With PBEsol on r2SCAN+rVV10 geometries, we obtain for a polar o-phase (Pca21) Hf0.5Zr0.5O2 (010) film with 6 layers of metal ions and vacuum on both sides (polar axis c, Hf and Zr in alternate planes, 2×1 cell, bare, doped with 2 La for Hf and 1 O vacancy per 53 Å² cell, dopants in the outermost cation layer) (remark: not checked against measurements; includes a lasting rearrangement of the host) a solution energy (taking up hexagonal La2O3 and giving off monoclinic HfO2) of -0.546 eV per La and a change on doping in the vacuum-level step (face near the dopants minus far face) of -2.06 eV.

With one-shot HSE06 on r2SCAN+rVV10 orbitals and geometries, we obtain for an unsupported (111) nanosheet comprising 6 cationic layers of m-ZrO2 (P21/c) (bare, 1 La_Zr and 1 H_i per 49 Å² cell, dopant sites in the first subsurface cation layer) (remark: not checked against measurements) a solution energy (taking up hexagonal La2O3 and H2O and giving off monoclinic ZrO2) of -0.042 eV per La.

Calculations on a free-standing TiO2(110) thin film (rutile, P42/mnm, 6 cation layers) (bare 2×1 supercell of 38 Å² with 2 La substituting for Ti and 1 O vacancy, dopants in cation layer 2 from the surface) with one-shot HSE06 on r2SCAN+rVV10 orbitals and geometries (remark: not checked against measurements) yield a solution energy (taking up hexagonal La2O3 and giving off rutile TiO2) of 0.325 eV per La.

With r2SCAN on r2SCAN+rVV10 geometries, we obtain for a free-standing (001) film of 6 cation layers cut from antipolar orthorhombic (Pbca) HfO2 (indexed on a 10.0 × 5.2 × 5.0 Å cell, bare, doped with 1 La for Hf and 1 interstitial H per 52 Å² cell, dopants in the second cation layer) (remark: not checked against measurements; includes a move of the H to the surface) a solution energy (taking up hexagonal La2O3 and H2O and giving off monoclinic HfO2) of -0.611 eV per La and a change on doping in the vacuum-level step (face near the dopants minus far face) of -0.99 eV.